compound	space group	system	functional	remark	result
cubic Fe-Ir compound FeIr₃	Pm3̄m	-	PET-OMat-S (machine-learned potential)	not the ground state	average volume per atom 13.9 Å³/atom
Si5CSn4	R3m	+0.5% biaxial strain in the (11-20) plane	PBEsol	-	average volume per atom 23.4 Å³/atom
cubic thallium hexachlorostannate	Fm3̄m	+0.75% biaxial strain in the (001) plane	LDA	doubtful	directionally averaged hole effective mass (harmonic mean) 0.804 m_0
trigonal Ta-Cr-Mo compound Ta₃Cr₂Mo₄	P3̄m1	+2.25% uniaxial strain along [1-100], other dimensions held	optB88-vdW	-	electronic density of states near the Fermi level (within about 0.2 eV) 0.629 states/eV per atom